Calculated properties

FeNiPdPt (space group Pmmm) (biaxially strained by -1.2% in the (010) plane) was studied in PBE, where its maximum first-shell bond length around palladium equals 2.730 angstrom and its strain along the (010) plane normal equals 1.345 %.